Calculated properties

We ran ωB97M-V//r²SCAN+rVV10 on the etch reaction PbF2(s) + 2 PMe3(g) → PbF2(PMe3)2(g) of PbF2 (bulk) [Fm-3m] (remark: only r2SCAN+rVV10 has a lab check's verdict) and found that its ΔE_overall per atom removed is 1.07 eV.
When wurtzite AlN doped with O (6.25% of anion sites), charge-compensated by cation vacancies (2.08% of cation sites) ((0001) film at -3% biaxial strain, Al47N45O3 cell, lowest unconstrained path found for polarization reversal in 48 formula units) is calculated with PBEsol (remark: not checked against measurements), the polarization switching barrier is 95.4 meV per formula unit.
We ran r²SCAN ΔSCF on an O atom (neighbours Ga at 1.85 Å (which has 4 O), Zn at 1.94 Å (4 O), In at 2.24 Å (5 O); 2.51 Å from the defect) at an O vacancy with one H 2.8 Å away (charge -1; as H on metal; the missing O was bonded to 4 In; the metals nearest to the vacant site are In at 1.7 Å, In at 2.0 Å, In at 2.2 Å, In at 2.4 Å and Ga at 3.4 Å) in amorphous In-Ga-Zn oxide (In:Ga:Zn = 3:2:1) (remark: not checked against measurements; a learned potential made the glass; it may ionize in a larger cell; metals trap two of the electrons, and in HSE06 such forms are almost never as stable as charge +1; without the cell's charged background, about 0.2 eV higher per unit of positive charge) and found that its O 1s XPS binding energy shift vs. the mean over O atoms in the defect-free film is -0.46 eV.
We ran harmonic transition-state theory on RPBE//rev-vdW-DF2 on the decomposition of surface-bound HCOOH to surface-bound COOH and H on Ru(0001) with 5.9 coadsorbed O atoms per nm² (in-plane cell area 1.02 nm²) (remark: the barrier may be too high, as the path starts above the reactants' lowest state) and found that its log10 k_f(200 °C) in s⁻¹ is 1.4, its log10 k_f(300 °C) in s⁻¹ is 3.3, its log10 k_f(400 °C) in s⁻¹ is 4.6 and its lg(k_rev/s⁻¹) at 300 °C, site-normalised, unit coverages is 4.9.
When an O atom (bonded to 1 In, 1 Ga and 1 Zn; 3.14 Å from the defect) at interstitial H (charge -1; as a hydroxyl; nearest metals Zn at 2.3 Å, Ga at 2.3 Å, In at 2.5 Å, Ga at 2.8 Å and Ga at 3.0 Å) in amorphous oxide with a metal composition of In:Ga:Zn = 1:4:1 is calculated with r2SCAN (remark: not checked against measurements; a learned potential made the glass; metals trap two of the electrons, and in HSE06 such forms are almost never as stable as charge +1; without the cell's charged background, about 0.2 eV higher per unit of positive charge; with the core hole its sign may differ), the initial-state oxygen 1s core-electron binding energy minus its mean value in the film without defects is -0.02 eV and the defect-induced initial-state shift in the O 1s binding energy of the same atom is -0.17 eV.
When substitutional Si on the O site in cubic La2O3 is calculated with G0W0@r²SCAN + r²SCAN relaxation energies (remark: r2SCAN misplaces the host's 4f levels; an unsure finite-size correction; the host's gap may be too narrow; the carriers probably lie mostly on the host's atoms; not converged with the cell's size; not checked against measurements), the (+6/+5) CTL above the VBM is 2.63 eV and the (+4/+3) CTL above the VBM is 3.42 eV.
We ran harmonic transition-state theory on optB88-vdW//rev-vdW-DF2 on the Pt(CH3)2(cod)* → Pt(CH3)2* + cod* step on the (111) facet of Pt (cod: 1,5-cyclooctadiene) (remark: the same calculation in rev-vdW-DF2 missed its lab check on barriers; it probably has a faster way to split; no saddle, and the path may rise further) and found that its log10 k_f(200 °C) in s⁻¹ is 11.9, its log10 k_f(300 °C) in s⁻¹ is 12.3, its log10 k_f(400 °C) in s⁻¹ is 12.6, its lg(k_rev/s⁻¹) at 300 °C, site-normalised, unit coverages is 6.4 and its log10 of the reaction probability per gas-surface collision at 300 °C is 0.0.
We ran r²SCAN+rVV10 on the ligand transfer O* + POCl3 → O-POCl2* + Cl*, which hands Cl to a top Mo atom (originally bonded to 6 O) on adsorbate-free α-MoO3(010) (surface area of 1.29 nm² per cell) (remark: not checked against measurements; the slab may be too thin) and found that its reactant adsorption energy before reaction (negative means binding) is -0.52 eV and its ΔE_rxn (separated reactants → product) is 0.18 eV.